[rSCAN] K4HBr3 [Pm-3m] (remark: doubtful: it includes the strain energy of another functional's geometry): energy of mixing from KBr and KH in the Fm-3m structure = 39.65 meV/atom